Relaxed structures from a DFT study of C on P's site at the Ga core of the Lomer edge dislocation in GaP (F-43m)

They can include metastable forms and reference structures, such as a clean host or a free molecule. Learned potentials proposed many of the starting structures, and made any amorphous part.

The defect in the dipole's cell (CGa280P279, charge -1), relaxed in r2SCAN:
560
Lattice="19.1433 -19.3605 -1.9294 19.1434 19.3605 1.9258 0 0 15.4207" pbc="T T T"
P 13.919 -4.962 -0.053
Ga 19.171 -17.302 -0.003
P 17.366 -15.869 -0.003
P 21.185 -15.922 -0.003
Ga 19.649 -11.768 -0.003
Ga 23.487 -11.807 -0.003
Ga 15.903 -11.666 -0.002
Ga 12.144 -11.502 -0.001
P 25.488 -10.459 -0.003
P 21.588 -10.387 -0.003
P 10.207 -10.25 -0.002
P 14.074 -10.256 -0.003
P 17.814 -10.331 -0.003
Ga 8.321 -6.383 -0.017
Ga 12.118 -6.389 0.001
Ga 15.822 -6.267 -0.022
Ga 19.571 -6.213 -0.005
Ga 23.438 -6.206 -0.004
Ga 27.373 -6.128 -0.003
Ga 31.323 -6.129 -0.003
P 10.222 -5.12 -0.038
P 6.461 -5.025 0.001
P 17.638 -4.833 -0.006
P 21.455 -4.825 -0.004
P 25.348 -4.772 -0.003
P 33.348 -4.773 -0.003
P 29.349 -4.659 -0.003
Ga 9.077 -1.189 -0.036
Ga 5.356 -0.791 -0.004
Ga 15.078 -0.788 -0.012
Ga 1.482 -0.714 -0.001
Ga 18.934 -0.715 -0.004
Ga 22.823 -0.67 -0.003
Ga 35.877 -0.67 -0.004
Ga 26.778 -0.576 -0.003
Ga 31.922 -0.576 -0.003
P 11.971 -2.41 1.849
P 18.79 -18.649 1.925
Ga 21.394 -14.554 1.924
Ga 17.581 -14.506 1.925
P 23.404 -13.204 1.924
P 19.54 -13.138 1.924
P 15.835 -12.994 1.925
Ga 10.209 -8.954 1.924
Ga 14.063 -8.958 1.924
Ga 17.804 -8.98 1.918
Ga 21.588 -8.995 1.924
Ga 25.478 -9.027 1.924
P 8.283 -7.684 1.914
P 12.139 -7.696 1.922
P 15.93 -7.602 1.908
P 19.681 -7.586 1.923
P 23.524 -7.613 1.924
P 27.414 -7.566 1.924
Ga 10.227 -3.876 1.908
Ga 6.602 -3.704 1.919
Ga 13.818 -3.726 1.916
Ga 17.45 -3.478 1.924
Ga 21.276 -3.451 1.925
Ga 25.217 -3.373 1.925
Ga 33.482 -3.374 1.924
Ga 29.35 -3.225 1.925
P 8.473 -2.414 1.904
P 4.931 -2.126 1.924
P 15.485 -2.133 1.919
P 19.278 -2.066 1.925
P 23.139 -2.034 1.925
P 35.561 -2.034 1.924
P 27.15 -1.929 1.925
P 31.551 -1.929 1.924
Ga 7.864 1.822 1.917
Ga 12.542 1.773 1.895
Ga 3.889 2.009 1.925
Ga 16.524 2.005 1.922
Ga 20.385 2.056 1.924
Ga 24.172 2.118 1.925
Ga 34.528 2.119 1.924
Ga 27.7 2.575 1.924
Ga 31 2.574 1.925
P 10.204 2.971 1.922
P 5.99 3.324 1.925
P 14.408 3.3 1.913
P 18.37 3.436 1.926
P 22.19 3.491 1.925
P 25.756 3.77 1.925
P 32.943 3.77 1.924
P 29.35 4.121 1.925
Ga 8.265 7.409 1.926
Ga 12.145 7.406 1.925
Ga 16.066 7.548 1.927
Ga 19.904 7.587 1.926
Ga 23.654 7.695 1.926
Ga 27.414 7.859 1.924
P 10.206 8.877 1.926
P 14.066 8.899 1.926
P 17.965 8.968 1.927
P 21.739 9.024 1.926
P 25.483 9.105 1.925
Ga 19.972 13.14 1.926
Ga 23.694 13.052 1.927
Ga 16.112 13.15 1.926
P 18.093 14.533 1.926
P 21.906 14.522 1.925
P 17.813 -10.328 3.847
P 10.215 -5.146 3.848
P 6.469 -5.015 3.85
Ga 9.005 -1.196 3.842
Ga 11.427 -1.206 3.813
Ga 15.088 -0.803 3.847
P 12.99 0.505 3.849
Ga 10.206 4.436 3.85
Ga 14.256 4.689 3.844
P 16.144 6.144 3.85
Ga 25.503 10.407 3.848
Ga 19.17 -17.302 3.853
P 17.365 -15.868 3.853
P 21.183 -15.92 3.853
Ga 19.648 -11.766 3.85
Ga 23.488 -11.807 3.852
Ga 15.904 -11.666 3.853
Ga 12.145 -11.501 3.853
P 25.489 -10.46 3.852
P 21.589 -10.387 3.851
P 14.076 -10.256 3.851
P 10.206 -10.249 3.852
Ga 8.307 -6.403 3.85
Ga 12.119 -6.41 3.853
Ga 15.864 -6.307 3.851
Ga 19.584 -6.219 3.852
Ga 23.444 -6.209 3.852
Ga 27.376 -6.129 3.852
Ga 31.324 -6.13 3.852
P 13.953 -5.02 3.853
P 17.653 -4.839 3.851
P 21.464 -4.827 3.852
P 25.352 -4.772 3.852
P 33.349 -4.773 3.852
P 29.35 -4.659 3.852
Ga 5.334 -0.791 3.853
Ga 1.475 -0.714 3.854
Ga 18.941 -0.716 3.852
Ga 22.826 -0.671 3.852
Ga 35.875 -0.67 3.852
Ga 26.78 -0.576 3.852
Ga 31.922 -0.575 3.852
P 7.433 0.512 3.851
P 3.523 0.664 3.855
P 16.892 0.661 3.852
P 20.768 0.711 3.853
P 24.655 0.784 3.853
P 34.047 0.785 3.852
P 28.229 1.294 3.852
P 30.47 1.293 3.852
Ga 6.149 4.707 3.852
Ga 18.16 4.802 3.853
Ga 21.975 4.853 3.853
Ga 25.659 5.094 3.852
Ga 33.041 5.095 3.852
Ga 29.35 5.369 3.852
P 8.246 5.963 3.853
P 12.165 5.96 3.852
P 20.013 6.218 3.853
P 23.722 6.367 3.853
P 27.417 6.573 3.852
P 31.283 6.574 3.852
Ga 10.205 10.321 3.854
Ga 14.075 10.33 3.854
Ga 17.962 10.358 3.855
Ga 21.739 10.365 3.854
P 16.029 11.744 3.854
P 23.613 11.736 3.854
P 12.14 11.793 3.854
P 19.87 11.769 3.853
Ga 18.28 15.909 3.853
Ga 22.106 15.881 3.852
P 20.281 17.295 3.852
P 18.79 -18.649 5.781
Ga 21.392 -14.551 5.781
Ga 17.581 -14.505 5.781
P 23.404 -13.203 5.781
P 19.539 -13.134 5.781
P 15.835 -12.992 5.781
Ga 10.208 -8.959 5.781
Ga 14.065 -8.963 5.781
Ga 17.817 -8.994 5.781
Ga 21.592 -8.997 5.78
Ga 25.48 -9.028 5.78
P 8.278 -7.693 5.782
P 12.14 -7.701 5.781
P 15.945 -7.622 5.781
P 19.686 -7.589 5.78
P 23.527 -7.614 5.78
P 27.416 -7.567 5.78
Ga 10.215 -3.875 5.782
Ga 6.589 -3.712 5.782
Ga 13.83 -3.716 5.781
Ga 17.459 -3.485 5.781
Ga 21.279 -3.452 5.78
Ga 25.219 -3.373 5.78
Ga 33.482 -3.374 5.78
Ga 29.35 -3.226 5.78
P 8.459 -2.42 5.782
P 11.965 -2.418 5.782
P 4.925 -2.127 5.782
P 15.494 -2.131 5.781
P 19.281 -2.066 5.781
P 23.141 -2.034 5.78
P 35.56 -2.034 5.779
P 27.15 -1.929 5.78
P 31.551 -1.929 5.78
Ga 7.858 1.822 5.782
Ga 12.554 1.813 5.781
Ga 3.886 2.011 5.783
Ga 16.527 2.003 5.781
Ga 20.387 2.058 5.781
Ga 24.173 2.119 5.781
Ga 34.528 2.12 5.779
Ga 27.7 2.576 5.78
Ga 31 2.575 5.78
P 10.206 2.976 5.782
P 5.989 3.326 5.782
P 14.422 3.318 5.781
P 18.371 3.436 5.781
P 22.192 3.492 5.781
P 25.757 3.771 5.78
P 32.943 3.771 5.78
P 29.35 4.121 5.78
Ga 8.266 7.407 5.781
Ga 12.146 7.403 5.782
Ga 16.061 7.54 5.781
Ga 19.904 7.587 5.781
Ga 23.655 7.697 5.779
Ga 27.413 7.858 5.779
P 10.206 8.876 5.782
P 14.065 8.896 5.781
P 17.961 8.963 5.781
P 21.738 9.024 5.781
P 25.485 9.109 5.777
Ga 16.113 13.15 5.781
Ga 19.973 13.14 5.78
Ga 23.698 13.058 5.779
P 18.093 14.533 5.781
P 21.906 14.522 5.78
Ga 19.171 -17.302 7.709
P 17.366 -15.868 7.708
P 21.184 -15.921 7.708
Ga 19.648 -11.766 7.711
Ga 23.488 -11.807 7.709
Ga 15.905 -11.666 7.71
Ga 12.145 -11.501 7.71
P 25.489 -10.459 7.708
P 21.588 -10.387 7.709
P 14.076 -10.256 7.711
P 17.813 -10.328 7.715
P 10.206 -10.249 7.711
Ga 8.307 -6.403 7.713
Ga 12.119 -6.41 7.71
Ga 15.864 -6.307 7.711
Ga 19.584 -6.219 7.709
Ga 23.444 -6.209 7.708
Ga 27.376 -6.129 7.707
Ga 31.324 -6.13 7.707
P 10.215 -5.146 7.714
P 6.468 -5.015 7.714
P 13.953 -5.02 7.71
P 17.653 -4.839 7.71
P 21.464 -4.827 7.708
P 25.352 -4.772 7.708
P 33.349 -4.773 7.707
P 29.35 -4.659 7.707
Ga 9.005 -1.196 7.721
Ga 5.334 -0.791 7.712
Ga 15.088 -0.803 7.715
Ga 1.475 -0.714 7.71
Ga 18.941 -0.716 7.709
Ga 22.826 -0.671 7.708
Ga 35.875 -0.67 7.707
Ga 26.78 -0.576 7.708
Ga 31.922 -0.575 7.707
P 7.433 0.512 7.713
P 12.99 0.505 7.713
P 3.523 0.664 7.711
P 16.892 0.661 7.71
P 20.768 0.711 7.708
P 24.655 0.784 7.708
P 34.047 0.785 7.707
P 28.229 1.293 7.707
P 30.471 1.293 7.707
Ga 10.206 4.436 7.713
Ga 6.149 4.707 7.712
Ga 14.256 4.689 7.718
Ga 18.16 4.802 7.709
Ga 21.977 4.854 7.709
Ga 25.659 5.095 7.708
Ga 33.041 5.096 7.707
Ga 29.351 5.37 7.707
P 8.246 5.963 7.71
P 12.165 5.96 7.711
P 16.145 6.144 7.713
P 20.014 6.218 7.708
P 23.723 6.37 7.708
P 27.417 6.574 7.708
P 31.283 6.576 7.707
Ga 10.206 10.321 7.709
Ga 14.075 10.33 7.709
Ga 17.963 10.358 7.707
Ga 21.741 10.368 7.708
Ga 25.498 10.401 7.707
P 16.029 11.744 7.708
P 23.617 11.741 7.707
P 12.141 11.793 7.709
P 19.87 11.769 7.708
Ga 18.279 15.908 7.708
Ga 22.102 15.879 7.708
P 20.278 17.295 7.708
Ga 11.427 -1.206 7.75
P 18.794 -18.65 9.636
Ga 21.394 -14.554 9.636
Ga 17.581 -14.506 9.636
P 23.404 -13.204 9.636
P 19.541 -13.138 9.637
P 15.835 -12.993 9.637
Ga 10.209 -8.954 9.639
Ga 14.063 -8.958 9.638
Ga 17.804 -8.98 9.644
Ga 21.588 -8.995 9.637
Ga 25.478 -9.027 9.636
P 8.283 -7.684 9.649
P 12.139 -7.696 9.64
P 19.68 -7.586 9.639
P 23.524 -7.612 9.636
P 27.414 -7.566 9.635
Ga 6.602 -3.704 9.645
Ga 13.818 -3.726 9.647
Ga 17.45 -3.479 9.637
Ga 21.276 -3.451 9.636
Ga 25.217 -3.373 9.635
Ga 33.482 -3.374 9.635
Ga 29.35 -3.225 9.635
P 4.931 -2.126 9.64
P 15.485 -2.133 9.642
P 19.278 -2.066 9.637
P 23.139 -2.034 9.636
P 35.561 -2.034 9.634
P 27.15 -1.929 9.635
P 31.552 -1.929 9.635
Ga 7.863 1.822 9.646
Ga 3.888 2.01 9.64
Ga 16.524 2.005 9.639
Ga 20.385 2.056 9.637
Ga 24.173 2.118 9.636
Ga 34.528 2.12 9.634
Ga 27.7 2.575 9.635
Ga 31 2.575 9.635
P 10.205 2.971 9.641
P 5.99 3.324 9.639
P 14.408 3.3 9.65
P 18.37 3.436 9.636
P 22.191 3.491 9.636
P 25.756 3.771 9.635
P 32.943 3.771 9.634
P 29.35 4.121 9.635
Ga 8.265 7.409 9.638
Ga 12.146 7.406 9.638
Ga 16.066 7.548 9.636
Ga 19.905 7.587 9.635
Ga 23.656 7.697 9.636
Ga 27.414 7.858 9.636
P 10.206 8.877 9.637
P 14.066 8.899 9.636
P 17.966 8.969 9.636
P 21.739 9.024 9.634
P 25.486 9.109 9.638
Ga 16.113 13.15 9.636
Ga 19.972 13.14 9.636
Ga 23.698 13.058 9.637
P 18.093 14.532 9.636
P 21.906 14.522 9.637
P 15.93 -7.602 9.654
Ga 10.227 -3.876 9.654
P 8.473 -2.414 9.659
P 11.971 -2.41 9.713
Ga 12.542 1.773 9.667
Ga 19.172 -17.302 11.563
P 17.367 -15.869 11.563
P 21.186 -15.923 11.563
Ga 19.649 -11.767 11.564
Ga 23.487 -11.806 11.563
Ga 15.903 -11.666 11.565
Ga 12.144 -11.502 11.564
P 25.488 -10.459 11.563
P 21.588 -10.387 11.563
P 10.207 -10.25 11.565
P 14.074 -10.256 11.565
P 17.813 -10.331 11.565
Ga 8.321 -6.383 11.58
Ga 12.119 -6.389 11.561
Ga 15.822 -6.267 11.584
Ga 19.571 -6.213 11.566
Ga 23.437 -6.206 11.564
Ga 27.373 -6.128 11.563
Ga 31.323 -6.129 11.563
P 10.222 -5.12 11.6
P 6.461 -5.025 11.562
P 13.919 -4.962 11.616
P 17.638 -4.833 11.567
P 21.455 -4.825 11.565
P 25.348 -4.772 11.563
P 33.348 -4.773 11.562
P 29.349 -4.658 11.562
Ga 9.077 -1.189 11.599
Ga 5.356 -0.791 11.569
Ga 15.078 -0.788 11.574
Ga 1.482 -0.713 11.566
Ga 18.934 -0.715 11.565
Ga 22.823 -0.67 11.563
Ga 35.877 -0.67 11.562
Ga 26.778 -0.576 11.563
Ga 31.923 -0.575 11.562
P 12.96 0.448 11.595
P 7.462 0.498 11.568
P 3.535 0.66 11.566
P 16.892 0.662 11.563
P 20.765 0.709 11.564
P 24.653 0.783 11.564
P 34.048 0.784 11.562
P 28.229 1.293 11.562
P 30.471 1.293 11.562
Ga 10.206 4.437 11.569
Ga 6.149 4.708 11.566
Ga 14.264 4.702 11.564
Ga 18.162 4.804 11.563
Ga 21.976 4.853 11.563
Ga 25.66 5.094 11.563
Ga 33.041 5.095 11.562
Ga 29.351 5.369 11.562
P 8.246 5.965 11.565
P 12.166 5.962 11.565
P 16.151 6.153 11.563
P 20.015 6.22 11.563
P 23.723 6.368 11.562
P 27.418 6.573 11.563
P 31.283 6.574 11.562
Ga 10.205 10.322 11.565
Ga 14.075 10.331 11.564
Ga 17.963 10.36 11.564
Ga 21.739 10.365 11.562
Ga 25.503 10.407 11.567
P 16.029 11.745 11.564
P 23.614 11.736 11.561
P 12.14 11.794 11.564
P 19.871 11.769 11.564
Ga 18.28 15.909 11.564
Ga 22.106 15.88 11.565
P 20.281 17.295 11.564
Ga 11.505 -1.388 11.851
P 18.795 -18.65 13.491
Ga 21.394 -14.554 13.49
Ga 17.581 -14.506 13.491
P 23.404 -13.204 13.49
P 19.54 -13.138 13.491
P 15.834 -12.994 13.491
Ga 10.212 -8.953 13.492
Ga 14.057 -8.957 13.491
Ga 17.808 -8.985 13.491
Ga 21.588 -8.995 13.491
Ga 25.478 -9.027 13.49
P 8.277 -7.697 13.492
P 12.138 -7.69 13.492
P 15.934 -7.613 13.491
P 19.68 -7.586 13.491
P 23.523 -7.612 13.49
P 27.414 -7.566 13.49
Ga 6.603 -3.725 13.492
Ga 10.375 -3.734 13.491
Ga 13.544 -3.521 13.491
Ga 17.391 -3.475 13.491
Ga 21.253 -3.448 13.491
Ga 25.209 -3.373 13.49
Ga 33.482 -3.374 13.49
Ga 29.347 -3.226 13.49
C 11.901 -2.49 13.492
P 8.466 -2.448 13.492
P 4.942 -2.132 13.493
P 15.41 -2.136 13.491
P 19.239 -2.071 13.491
P 23.125 -2.035 13.491
P 35.562 -2.034 13.49
P 27.144 -1.93 13.49
P 31.551 -1.929 13.49
Ga 7.87 1.824 13.492
Ga 12.587 1.806 13.492
Ga 3.891 2.01 13.493
Ga 16.531 2.007 13.491
Ga 20.388 2.057 13.491
Ga 24.173 2.118 13.491
Ga 34.529 2.119 13.489
Ga 27.7 2.575 13.49
Ga 31.001 2.574 13.49
P 10.215 2.974 13.492
P 5.993 3.323 13.492
P 14.433 3.327 13.492
P 18.375 3.438 13.491
P 22.193 3.492 13.491
P 25.757 3.771 13.49
P 32.944 3.77 13.49
P 29.351 4.121 13.49
Ga 8.265 7.409 13.492
Ga 12.146 7.407 13.492
Ga 16.065 7.548 13.492
Ga 19.904 7.587 13.491
Ga 23.654 7.695 13.49
Ga 27.414 7.859 13.491
P 10.206 8.878 13.492
P 14.066 8.899 13.492
P 17.965 8.969 13.492
P 21.739 9.024 13.49
P 25.483 9.105 13.491
Ga 19.973 13.141 13.492
Ga 23.694 13.052 13.488
Ga 16.112 13.15 13.492
P 18.093 14.533 13.492
P 21.907 14.522 13.492
Ga 11.505 -1.388 15.132
P 12.96 0.448 15.388
P 7.462 0.498 15.416
P 3.536 0.659 15.419
P 16.892 0.662 15.419
P 20.765 0.709 15.417
P 24.653 0.783 15.418
P 34.048 0.784 15.417
P 28.229 1.293 15.417
P 30.471 1.292 15.418
Ga 10.206 4.437 15.415
Ga 6.149 4.708 15.418
Ga 14.263 4.702 15.42
Ga 18.162 4.804 15.419
Ga 21.976 4.853 15.419
Ga 25.659 5.094 15.418
Ga 33.041 5.094 15.417
Ga 29.351 5.369 15.418
P 8.246 5.965 15.419
P 12.166 5.962 15.419
P 16.151 6.153 15.42
P 20.015 6.219 15.419
P 23.722 6.368 15.418
P 27.417 6.573 15.418
P 31.283 6.573 15.417
Ga 10.205 10.322 15.419
Ga 14.075 10.331 15.42
Ga 17.963 10.36 15.419
Ga 21.739 10.365 15.418
Ga 25.497 10.401 15.418
P 16.029 11.745 15.419
P 23.613 11.737 15.418
P 12.14 11.794 15.42
P 19.87 11.769 15.419
Ga 18.282 15.909 15.419
Ga 22.112 15.883 15.419
P 20.284 17.295 15.418
